First-principles data

single Zr adatom on a free-standing pristine hexagonal SiO2 bilayer, adsorbed state, 84-atom supercell of the sheet by HSE06+rVV10 on r2SCAN+rVV10 geometries => HOMO level, with the atom-side vacuum level as zero -2.70 eV, LUMO energy referenced to vacuum at the atom-bearing face -2.31 eV
tetragonal ditantalum silicide (space group I4/mcm) by TASK (remark: not checked against measurements) => ρ₀λ product along a (constant mean free path approximation) 17.5 ×10⁻¹⁶ Ω m², resistivity–mean free path product for transport along c, constant-λ approximation 13.5 ×10⁻¹⁶ Ω m², ρλ averaged over directions at constant λ 15.9 ×10⁻¹⁶ Ω m²
CaHfO3 perovskite, (110) layer biaxially strained by 0%, P-1 space group by HSE06 on r2SCAN+rVV10 geometries (remark: not checked against measurements) => calculated bandgap energy 6.11 eV
isolated He⁰–Ru⁰ atom pair, lowest electronic state found, relative to the separated-atom limit by scalar-relativistic ωB97M-V (remark: not checked against measurements) => interaction potential at an internuclear distance of 0.07 Å 10362.7 eV, interaction potential at an internuclear distance of 0.1 Å 6034.5 eV, interaction potential at an internuclear distance of 0.125 Å 4167.6 eV, interaction potential at an internuclear distance of 0.15 Å 3018.3 eV, interaction potential at an internuclear distance of 0.2 Å 1765.9 eV, interaction potential at an internuclear distance of 0.25 Å 1147.8 eV
hexagonal aluminium nitride (space group P63mc), wurtzite, uniaxial strain perpendicular to the (0001) plane, in-plane lattice parameters fixed by DFT (r2SCAN) => effective elastic modulus of the slowest sound wave at tensile strain ε = 15% 24.6 GPa
CO adsorbed at a hydroxylated β-Ga2O3(010) surface with 5.8 singly coordinated and 5.8 bridging OH per nm², coverage 0.73 × 10¹⁴ cm⁻², molecular state by ωB97M-V//r2SCAN+rVV10 (remark: not checked against measurements) => adsorption energy (negative if bound) -0.26 eV
W(110) + 5.3 Cl nm⁻² (terrace), etch step *WO2 + *Cl → WO2Cl(g) (the W is an adatom, and takes Cl from the terrace), lateral cell area of 1.13 nm² by rev-vdW-DF2//r2SCAN+rVV10 (remark: not checked against measurements; the open-shell product is less sure) => ΔE to the separated products 5.08 eV, ΔE_des of the gaseous product 4.83 eV, ΔE_des of the volatile product from its most stable adsorbed configuration located 5.18 eV
wz-AlN:Be,Sn with 16.7% Be and 16.7% Sn as percentages of all cation sites, unstressed, disorder represented by a single Al32Be8Sn8N48 quasirandom cell by r2SCAN+rVV10 => ECN(N) 3.9, average bond distance of N to its bonded neighbors 1.899 Å
a-In–Ga–Zn–O with cation ratio In:Ga:Zn = 3:2:1, O atom (bonded to 2 Ga and 2 Zn; 2.93 Å from the defect) at interstitial H (charge -1; as a hydroxyl; nearest metals Ga at 2.3 Å, Zn at 2.5 Å, Ga at 2.6 Å, In at 2.8 Å and In at 2.8 Å) by DFT (r2SCAN) (remark: not checked against measurements; a learned potential made the glass; metals trap two of the electrons, and in HSE06 such forms are almost never as stable as charge +1; includes a lasting rearrangement of the glass; without the cell's charged background, about 0.2 eV higher per unit of positive charge; with the core hole its sign may differ) => initial-state contribution to the O 1s binding energy shift from the average over O atoms in the defect-free film 0.43 eV, ΔEB(O 1s, initial state) with respect to the same site in the defect-free cell 0.02 eV
amorphous Ga-Zn oxide (Ga:Zn = 5:1), O atom (bonded to 3 Ga at 1.84 to 2.02 Å), defect-free, quenched sample 2 by r2SCAN with semicore states (remark: such values missed their lab check; a learned potential made the glass) => ¹⁷O NMR quadrupolar coupling parameter C_Q 5.68 MHz
monoclinic (P21/c) HfO2 with uncompensated vacancies on 1.56% of the O sites, stress-free, Hf32O63 cell by DFT-LDA (remark: not checked against measurements) => relative energy with respect to the ferroelectric Pca2_1 phase -43.8 meV per formula unit
•Si≡O_3 centre near the Si(110)/SiO2 interface (model 2), 3.5 Å into the amorphous SiO2 from interface 1, total charge 0, reaction: Si• + H2 → Si-H + H by r2SCAN+rVV10 + transition-state theory with a kT/h prefactor (remark: one path at one site in one model; the same calculation in HSE06 missed its lab check) => log10(kf/s⁻¹) with zero-point energy correction at 125 °C 6.0, log10(kf/s⁻¹) with zero-point energy correction at 400 °C 9.1, log10(k_rev/s⁻¹) with zero-point energy correction at 125 °C 10.7, log10(k_rev/s⁻¹) with zero-point energy correction at 400 °C 11.9
α-PbO2-type TiO2 with 4 Al for Ti and 2 O vacancies in 16 formula units, lowest in energy of the arrangements tried, cell shape and volume relaxed by DFT (PBEsol) (remark: the same calculation in r2SCAN+rVV10 missed its lab check; these methods wrongly put other TiO2 phases below rutile; the α-PbO2-type cell's phonons weren't tested) => relative phase energy E − E(rutile) 46.8 meV per formula unit
cubic carbon (space group Fd-3m), recoiling C atom, struck atom bonded to 4 C, 184 atoms per cell, 0 K, momentum transfer along [-0.04 -0.73 1], 35° off the direction to a bonded atom, C lying 2.5 Å downrange at a lateral offset of 0.4 Å by r2SCAN molecular dynamics => maximum kinetic energy of any atom other than the PKA at a recoil energy of 35.7 eV 4.8 eV, maximum kinetic energy of any atom other than the PKA at a recoil energy of 42.8 eV 5.6 eV, maximum kinetic energy of any atom other than the PKA at a recoil energy of 51.4 eV 9.6 eV, maximum kinetic energy of any atom other than the PKA at a recoil energy of 56.3 eV 11.7 eV, maximum kinetic energy of any atom other than the PKA at a recoil energy of 61.6 eV 14.3 eV
gas-phase electron–WO2F2 collision process yielding the WO2F⁺ fragment ion, a neutral F atom and 2 free electrons by PBE0-D3(BJ)//ωB97X-D3(BJ) (remark: not checked against measurements) => thermochemical onset at 0 K 15.77 eV
Ga DB backed by three As atoms near the GaAs(110)/HfO2 interface, depth 0.9 Å in GaAs, interface 2 = lower (110) GaAs face meeting HfO2 by TASK (remark: one site in one model; the same calculation in HSE06 failed its lab check on Si and SiC) => energy of the +1/0 transition level relative to the valence-band edge of GaAs 0.96 eV, energy of the 0/-1 transition level relative to the valence-band edge of GaAs 1.18 eV
bare Ru(0001) surface, C atom (in C6H18N3Ti; bonded to 3 H and N; C-N 1.44 Å) of the adsorbed product of the step Ti(NMe2)4 → Ti(NMe2)3* + NMe2*, θ = 0.99 nm⁻² by r2SCAN ΔSCF on r2SCAN+rVV10 geometries (remark: its lab check passed, but had no case like this; the product may have lower forms; the hole is probably overscreened in this small cell) => C 1s core-level binding energy (CLBE, Fermi-level reference, aligned to one measured peak) 285.56 eV
alpha-quartz silicon(IV) oxide (space group P3221), substitutional carbon impurity at the silicon site complexed with a substitutional boron impurity at the silicon site, charge 0, spin 1/2, about C1 symmetry, nucleus: C with 3 O at 1.20 to 1.34 Å, part of the defect, 2.6 Å from the atom with the most spin by r2SCAN on HSE06 geometries => site spin magnetisation (Voronoi-cell integration) 0.000 electrons
fcc Rh bicrystal boundary of asymmetric tilt type, 8.9° about [111], plane pair (0 1 -1)/(1 5 -6) by DFT (PBEsol) (remark: not checked against measurements; a lower structure may exist) => grain boundary formation energy 1.24 J m-2
EtOH adsorbed on bare θ-TaN(0001), ending in Ta, coverage 1.12 × 10¹⁴ cm⁻², molecular state by r2SCAN+rVV10 (remark: the surface is metastable, as it has a lower form; at best metastable, as a reacted form is lower in r2SCAN+rVV10) => shortest O_ads–Ta_surf bond distance 2.18 Å, maximum adsorption-induced C–O bond length change 0.033 Å
tetragonal tungsten silicide (space group I4/mmm), free-standing 1.17 nm thick (001) film, 9-atomic-layer slab, both surfaces Si-terminated, unrelaxed spacing of 1.29 Å to the subsurface W layer, T = 300 K, transport along [110] by DFT (r2SCAN) (remark: not checked against measurements) => Sharvin conductance per unit width with EF shifted by -0.2 eV 6.75 G₀/nm, Sharvin conductance per unit width with EF shifted by -0.1 eV 5.25 G₀/nm, Sharvin conductance per unit width with EF shifted by +0.1 eV 5.41 G₀/nm, Sharvin conductance per unit width with EF shifted by +0.2 eV 6.98 G₀/nm
hexagonal Ru3YB2 (space group P6/mmm) by DFT (r2SCAN) => lattice parameter a 5.476 Å, lattice parameter c 3.020 Å; vs experimental value: a = 5.471 Å (hexagonal CeCo3B2 type)
wz-GaN:Ca,Ge with 8.33% Ca and 8.33% Ge as percentages of all cation sites, fully relaxed, single Ga40Ca4Ge4N48 SQS, single domain by DFT (PBEsol) (remark: not checked against measurements) => C11 299 GPa, C12 119 GPa, C13 97 GPa, C33 317 GPa, C44 78 GPa
an adlayer of SiH3 on Si/Ti-terminated C54-TiSi2(131) (axes a < b < c), 1.11 nm² cell by optB88-vdW//rev-vdW-DF2 (remark: not checked against measurements) => average formation energy per adsorbate with respect to SiH4 and H2 gases, 0.9 adsorbates/nm² -1.31 eV, average formation energy per adsorbate with respect to SiH4 and H2 gases, 1.8 adsorbates/nm² -1.23 eV, average formation energy per adsorbate with respect to SiH4 and H2 gases, 2.7 adsorbates/nm² -1.15 eV, average formation energy per adsorbate with respect to SiH4 and H2 gases, 3.6 adsorbates/nm² -0.99 eV, average formation energy per adsorbate with respect to SiH4 and H2 gases, 4.5 adsorbates/nm² -0.90 eV, average formation energy per adsorbate with respect to SiH4 and H2 gases, 5.4 adsorbates/nm² -0.85 eV